1. low-density non-crystalline InGaZnO<sub>4</sub> (mass density 5.24 g/cm³), O atom (bonded to 1 Ga and 3 Zn; 3.20 Å from the defect) at an O vacancy (charge 0; the missing O was bonded to 1 Ga and 2 Zn; nearest metals Zn at 1.4 Å, Zn at 1.6 Å, Ga at 1.6 Å, Zn at 3.5 Å and Ga at 3.6 Å): HSE06 on r2SCAN geometries (remark: such values missed their lab check; a learned potential made the glass) electric quadrupole coupling constant C_Q of the O-17 nucleus -1.92 MHz